Formula; Case; Theory; Remark; Substitution energy [eV]
CuMoO4-III; substitutional Li impurity at the Mo site, on 1 of 4 sublattice sites; r²SCAN; not the ground state; 8.28